Calculations on Bi1 Co1 O6 Sr2 (P21/c) with r²SCAN+U yield a volume of 13.2 Å³ per atom.